DFT results

[PBE] trigonal Cu2InScO4 (P-3m1, No. 164), +0.75% biaxial strain in the (11-20) plane: unit-cell edge length a = 3.315 angstrom, c-axis lattice parameter = 11.67 angstrom, calculated density = 5.282 g/cm3, average distance from each atom to its closest neighbor = 1.936 angstrom, distance from copper to the closest atom in its first coordination shell = 1.848 angstrom, d_max from Cu to its first coordination shell = 1.868 angstrom
[PBE] Al3SbAs2 (P3m1): C13 = 30.15 GPa, C33 = 122.1 GPa, C44 = 31.03 GPa
[rVV10+U] rhombohedral LaBiFe2O6 (R3, No. 146), spins alternating (0001) planes: total magnetic moment per atom = 0.00 μB per atom
[PBEsol] orthorhombic CdMg2ZnO4 (Amm2, No. 38): d_max from Zn to its first coordination shell = 2.030 angstrom